1. Ga₂F₃ (gallium fluoride) (space group C2/m): DSH energy at which optical absorption first reaches 10 per micrometre 4.646 eV, reflectance at 589 nm 10.20 %, refractive index at 589 nm 1.938, k at 589 nm 0.000, refractive index at 193 nm 1.451, k at 193 nm 1.683